Calculated properties

rhombohedral Ge2TeI2 (R-3m, #166)
functional: r2SCAN+rVV10
remark: without LO-TO splitting
maximum zone-center phonon frequency (no LO-TO splitting): 178 cm⁻¹

orthorhombic TlNp2S6 (Immm, #71)
functional: time-dependent LDA
position of the main maximum of −Im(1/ε) in TD-DFT: 18.7 eV

Zr2SbP (P63/mmc)
functional: r²SCAN
integrated solar absorptance A_sol of an optically flat surface: 48 %
−ε′/ε″ (633 nm): 0.00
optical reflectance for 633 nm light: 45 %
daylight transmittance at a film thickness of 10 nm: 28 %
reflectance contrast between polarisations at 633 nm: 11 points
average interband ε2 from 800 to 2500 nm: 34.3

hexagonal CaGa2P2 (P63/mmc, #194)
functional: r²SCAN
electron density-of-states effective mass: 1.49 m0
smallest principal value of the conduction-band effective mass tensor: 0.26 m0
maximum directional electron effective mass: 1.46 m0
CB to CB+1 separation ΔE at the CBM k-point: 0.06 eV
valence-band DOS effective mass: 0.23 m0
hole effective mass in the lightest direction: 0.10 m0

LiAuTe (P63mc)
functional: r2SCAN+rVV10
density: 8.36 g/cc
formation energy with respect to competing phases: 81 meV atom⁻¹
energy of cohesion: 3.18 eV per atom
Fermi-level density of states: 0.01 per eV per atom

orthorhombic ScTi2N3 (Immm, #71)
functional: r²SCAN
density: 5.05 g/cc
formation energy with respect to competing phases: 18 meV atom⁻¹
energy of cohesion: 6.63 eV per atom
Fermi-level density of states: 0.34 per eV per atom

YScS2 (R-3m)
functional: PBEsol with the coupling to phonons
linear specific heat coefficient: 7.40 mJ/(mol K²)

CuBeF4 (P21/c)
functional: r2SCAN+rVV10
density: 3.68 g/cc
energy of cohesion: 4.58 eV per atom

hexagonal K2O (P-62m, #189)
functional: DD-r2SCANH
calculated energy gap: 5.19 eV

tetragonal AgAl2 (I4/mcm, #140)
functional: r²SCAN
calculated energy gap: 0.00 eV

cubic Cs2PtH6 (Fm-3m, #225)
functional: HSE06
calculated energy gap: 4.86 eV

monoclinic Cs2PbGeBr6 (P21/m, #11)
functional: r2SCAN+rVV10
B0: 13 GPa

rhombohedral Ir3Se8 (R-3, #148)
functional: r²SCAN
net magnetization: 0.00 Bohr magnetons per atom

tetragonal YPt3P (P4mm, #99)
functional: r²SCAN
density: 13.44 g/cc
formation energy with respect to competing phases: -15 meV atom⁻¹
Fermi-level density of states: 0.40 per eV per atom

orthorhombic SnF2 (Ama2, #40)
functional: r²SCAN
high-frequency dielectric constant ε∞ (r2SCAN): 3.15

trigonal Zr2NH3 (P-3m1, #164)
functional: r²SCAN
average volume per atom: 8.7 Å³ per atom